Formula, Symmetry, System, Functional, Remark, Result
Sr2HfTiO6, "Amm2, No. 38", "-2.4% biaxial strain in the (001) plane, other dimensions held", PBEsol, -, E(ε) − E(0) 20.46 meV/atom; ⟨σ_∥⟩ (tension positive) -10.76 GPa
rhombohedral BaTiO3, R3m, "+3% biaxial strain in the (0001) plane, other dimensions held", PBE, -, E(ε) − E(0) 18.22 meV/atom; ⟨σ_∥⟩ (tension positive) 6.859 GPa
orthorhombic molybdenum hemicarbide, -, -1% biaxial strain in the (001) plane, MACE-MPA-0 (machine-learned potential), -, E(ε) − E(0) 3.789 meV/atom; ⟨σ_∥⟩ (tension positive) -4.900 GPa
SnGe, "F222, No. 22", -2.4% biaxial strain in the (100) plane, PET-MAD-S 1.6 (machine-learned potential), -, E(ε) − E(0) 9.846 meV/atom; ⟨σ_∥⟩ (tension positive) -2.847 GPa
SrIn2S4, Cccm, +4.5% shear strain between [010] and [100], PET-OMat-S (machine-learned potential), -, E(ε) − E(0) 2.667 meV/atom; tangential stress 0.701 GPa
Cs4PbCl6, "R-3c, No. 167", -2.4% biaxial strain in the (11-20) plane, PBE, -, E(ε) − E(0) 3.960 meV/atom; ⟨σ_∥⟩ (tension positive) -0.591 GPa
ZrPt3Si4, Pm, -1.5% biaxial strain in the (001) plane, SevenNet-l3i5 (machine-learned potential), -, E(ε) − E(0) 3.342 meV/atom; ⟨σ_∥⟩ (tension positive) -2.212 GPa
Fe3CoPt3Ni5, "Pmmm, No. 47", +1.5% shear strain between [001] and [100], EAM (force field), -, E(ε) − E(0) 0.821 meV/atom; tangential stress 1.488 GPa
Ta2Mo2O11, "R-3m, No. 166", +2.25% uniaxial strain along [11-20], PET-OMat-S+D3(BJ) (machine-learned potential), -, E(ε) − E(0) 2.838 meV/atom; axial stress under uniaxial loading (tensile positive) 2.606 GPa
ZnSnPAs, "Pmm2, No. 25", +1% uniaxial strain along [010], revPBE+D3(BJ), -, E(ε) − E(0) 0.696 meV/atom; axial stress under uniaxial loading (tensile positive) 0.965 GPa
4H-carborundum, "P63mc, No. 186", -0.8% biaxial strain in the (0001) plane, Tersoff (force field), -, E(ε) − E(0) 2.522 meV/atom; ⟨σ_∥⟩ (tension positive) -4.919 GPa
Li2TiWO6, R3, -2.25% uniaxial strain along [0001], PBE, -, E(ε) − E(0) 3.402 meV/atom; axial stress under uniaxial loading (tensile positive) -4.435 GPa
Cd4Se2STe, "Pmm2, No. 25", +1.5% uniaxial strain along [100], r²SCAN, -, E(ε) − E(0) 0.818 meV/atom; axial stress under uniaxial loading (tensile positive) 0.653 GPa
TeSe, "P3221, No. 154", +1.6% biaxial strain in the (0001) plane, LDA, -, E(ε) − E(0) 2.015 meV/atom; ⟨σ_∥⟩ (tension positive) 0.749 GPa
Ga5P2AsSb2, "Cm, No. 8", -1.5% uniaxial strain along [001], SevenNet-0 (machine-learned potential), -, E(ε) − E(0) 1.180 meV/atom; axial stress under uniaxial loading (tensile positive) -1.014 GPa
Ti5C2N3, "R-3m, No. 166", "+2% biaxial strain in the (0001) plane, other dimensions held", GFN1-xTB (tight binding), -, E(ε) − E(0) 14.01 meV/atom; ⟨σ_∥⟩ (tension positive) 10.44 GPa
Hg4Zn4S7Se, "P3m1, No. 156", -4.5% uniaxial strain along [0001], HSE06, doubtful: it includes the strain energy of another functional's geometry, E(ε) − E(0) 7.458 meV/atom
InPS4, I-4, -1.5% biaxial strain in the (100) plane, r²SCAN, -, E(ε) − E(0) 1.751 meV/atom; ⟨σ_∥⟩ (tension positive) -0.757 GPa
tetragonal calcium titanium trioxide, "I4/mcm, No. 140", -3% uniaxial strain along [110], rigid-ion Morse (force field), -, E(ε) − E(0) 7.499 meV/atom; axial stress under uniaxial loading (tensile positive) -7.342 GPa
HfSnSe2S2, -, "2D slab, +1.6% uniaxial strain in its plane, at right angles to a shortest lattice vector", PBE, -, E(ε) − E(0) 1.320 meV/atom; uniaxial stress (tension positive) 0.631 N/m
cubic perovskite strontium titanium trioxide, -, +3% uniaxial strain along [001], PET-OMat-S (machine-learned potential), -, E(ε) − E(0) 8.092 meV/atom; axial stress under uniaxial loading (tensile positive) 6.780 GPa
InAl3O6, "Cm, No. 8", +0.8% biaxial strain in the (001) plane, PBEsol, -, E(ε) − E(0) 0.513 meV/atom; ⟨σ_∥⟩ (tension positive) 1.277 GPa
CuGaW2O8, "P2, No. 3", +1% biaxial strain in the (010) plane, PET-OMat-S+D3(BJ) (machine-learned potential), -, E(ε) − E(0) 1.779 meV/atom; ⟨σ_∥⟩ (tension positive) 2.571 GPa
luzonite-type InGa3As4, -, +1.2% biaxial strain in the (001) plane, GFN1-xTB (tight binding), -, E(ε) − E(0) 1.587 meV/atom; ⟨σ_∥⟩ (tension positive) 0.867 GPa
In3Sn, Cmmm, -1.5% biaxial strain in the (010) plane, PET-OMAD-S (machine-learned potential), doubtful: it relaxed to a cell whose proportions differ from the given one's by over 8%, E(ε) − E(0) 0.327 meV/atom; ⟨σ_∥⟩ (tension positive) -0.151 GPa
Li2MgZrO4, "I-4m2, No. 119", +1.6% uniaxial strain along [001], r²SCAN, -, E(ε) − E(0) 0.718 meV/atom; axial stress under uniaxial loading (tensile positive) 1.416 GPa
zinc monoselenide, "P4/nmm, No. 129", +1.5% biaxial strain in the (001) plane, r2SCAN+D3(BJ), -, E(ε) − E(0) 2.229 meV/atom; ⟨σ_∥⟩ (tension positive) 1.051 GPa
Nb3W2Mo, P3m1, -0.8% uniaxial strain along [11-20], PET-OMat-S (machine-learned potential), -, E(ε) − E(0) 0.502 meV/atom; axial stress under uniaxial loading (tensile positive) -1.193 GPa
Mo2ReS3Se3, -, "2D slab, +0.75% biaxial strain in its plane", PET-MAD-S 1.6 (machine-learned potential), -, E(ε) − E(0) 1.542 meV/atom; mean normal membrane stress (tension positive) 1.056 N/m
TiNbGe2Si2, "C2, No. 5", "+1% uniaxial strain along [100], other dimensions held", PET-MAD-S 1.6 (machine-learned potential), -, E(ε) − E(0) 1.193 meV/atom; axial stress under uniaxial loading (tensile positive) 2.510 GPa
Nb3VCN3, "Pmm2, No. 25", "+2% uniaxial strain along [010], other dimensions held", PET-OMAD-S (machine-learned potential), -, E(ε) − E(0) 7.039 meV/atom; axial stress under uniaxial loading (tensile positive) 10.61 GPa
Sc5In2N7, "C2/m, No. 12", -0.75% biaxial strain in the (001) plane, PET-OMat-S (machine-learned potential), -, E(ε) − E(0) 1.725 meV/atom; ⟨σ_∥⟩ (tension positive) -3.111 GPa